DFT results

Q: What does GGA-PBEsol give for a (100)-oriented AlCd2AgO4 surface (I-42m) (10.1 Å slab)?
A: The surface energy is 1.2 J/m2.

Task: estimate the GGA-PBEsol result for Si substituting for C in K2NaAg3C6N6 (P-31m) (1 in 12).
Answer: substitution energy 1.3 eV

Q: What does HSE give for InCuAgAu (P3m1) (remark: doubtful)?
A: The mean Fermi velocity is 9.479 10⁵ m/s.

Q: What does r²SCAN give for a neutral Mo-site vacancy in Ni3Mo (P63/mmc) (24-atom host supercell)?
A: The mean outward shift of the defect site's first shell of neighbours is -0.006 Å and the largest shift of a host atom is 0.045 Å.

Task: estimate the r²SCAN result for a B atom occupying a C lattice site (site 1 of 4) in SnSi5C4Ge2 (Pmm2) (substitution level 1/16).
Answer: lattice constant a 3.411 Å, lattice constant b 3.406 Å, lattice constant c 14.88 Å, mean distance from the doped site to its 4 nearest neighbours 2.021 Å and change in volume per atom 0.780 %

Q: What does AM05 give for Sn3LaBa4O12 (Im-3m)?
A: The density of states within about 0.4 eV of the Fermi level is 0.569 states/eV per atom.

Q: What does r²SCAN give for a neutral Ti vacancy (site 2 of 4) in ZrTi7N8 (Cmmm) (32-atom cell)?
A: The density of states within about 0.4 eV of the Fermi level is 0.371 states/eV per atom.

Q: What does MS0 give for a neutral Ru-on-Bi antisite (site 1 of 2) in Bi2RuNaO6 (R3) (30-atom host supercell)?
A: The density of states within about 0.4 eV of the Fermi level is 0.485 states/eV per atom.